[r²SCAN] TiTl2F6 (P-3m1), (11-20) face, slab thickness = 8.8 Å: calculated band gap = 3.91 eV
[GGA-PBEsol] ordered In0.375Al0.625N (P3m1), neutral vacant nitrogen site (site 1 of 8), cell size N_atoms = 48: mean outward shift of the defect site's first shell of neighbours = 0.044 Å, largest shift of a host atom = 0.323 Å
[HSE03] Pb3STe2 (P-3m1), (10-10) face, slab thickness = 11.7 Å: ionization energy = 4.85 eV
[GGA-PBE] SrHBr (P4/nmm), neutral interstitial bromine, 24-atom simulation cell, with respect to the elemental phases (remark: doubtful: it includes the strain energy of another functional's geometry): defect formation energy = 1.04 eV
[GGA-PBEsol] fcc Ni, (001) face, slab thickness = 8.7 Å: density of states within about 0.2 eV of the Fermi level = 1.692 states/eV per atom, spin polarisation near the Fermi level = -78.94 %, largest spin moment on one atom = 0.725 μB
[PW91] demicheleite-(I) (BiSI), (010) face, slab thickness = 4.2 Å: ionization energy = 6.44 eV; vs lab value: BiSI (Pnma): ionisation energy 6.1 eV (approximate, BiOI contamination on sample surface)
[GLLB-SC] ordered WSe0.5Te1.5 (C2/m), 2D form, 2L: mean electron mass = 0.54 m_e
[GGA-PBE] CdSiAs2, (11-20) surface slab, thickness: approx. 8 Å, indexing: ordered cell, substitution: Sb for outermost As: ionization energy = 4.67 eV
[GGA-PBE] AuSrAs (Cmcm), tellurium on the arsenic site, biaxially strained by +3% in the ordered crystal's own (10-10) plane, 1 out of 8: substitution energy = 0.19 eV
[r2SCAN+rVV10] TaNb2N3 (P-62m), (10-10) surface, 4.5 Å film: calculated band gap = 0.00 eV
[HSE] monoclinic CrCl3: largest spin moment on one atom = 3.005 μB; vs lab value: CrCl3 (vacancy-ordered CdCl2 type): ordered moment 3 μB (for Cr)
[GGA-PBEsol] HgCdSTe (R3m), (11-20) face, slab thickness = 4.4 Å: electron affinity = 3.89 eV